GdAgTl [P-6m2] / r2SCAN meta-GGA / sizes of spin moments (with spin-orbit coupling, Gd): 7.26 μB / net spin moment (with spin-orbit coupling): 7.48 μB per formula unit
monoclinic Br1 Cl5 Rb6 [C2/m] / HSE06 hybrid DFT / calculated least direct gap: 6.03 eV / calculated band gap with spin-orbit coupling: 5.91 eV / calculated least direct gap with spin-orbit coupling: 5.91 eV
MgZr2In2 [P4/mbm] / r2SCAN meta-GGA / permittivity at 633 nm (ε1): -1.2 / permittivity at 633 nm (ε2): 16
Cs2GeOS2 [C2/m] / r2SCAN+rVV10 / hole mass (along b): 1.2 m_e / hole mass (at 15° from the normal to the ab plane): 5.8 m_e / hole mass (at 15° from a): 7.8 m_e
cubic V-Rh-Ir-Zn compound VRhIrZn [F-43m] / r2SCAN meta-GGA / states at the Fermi level per eV per atom of its element (V 3d): 1.91 / states at the Fermi level per eV per atom of its element (Rh 4d): 0.71 / states at the Fermi level per eV per atom of its element (Ir 5d): 0.55 / states at the Fermi level per eV per atom of its element (Zn 3d): 0.010
Zr3Mn2In3 [P-62m] / r2SCAN meta-GGA / site moments (Zr): -0.48 μB / site moments (Mn): 3.33 μB
orthorhombic Ag1 Ca1 S1 Te2 Y1 [Cmcm] / r2SCAN+rVV10 / mean Bader basin volume (Ag): 20.4 Å³ / mean Bader basin volume (Ca): 14.9 Å³ / mean Bader basin volume (Y): 15.5 Å³ / mean Bader basin volume (Te): 39.8 Å³ / mean Bader basin volume (S): 26.9 Å³
tetragonal Y-Ni-In compound YNi4In8 [I4/mmm] / r2SCAN meta-GGA / wavelength (dip in reflectance): 420 nm / reflectance (dip in reflectance): 50 %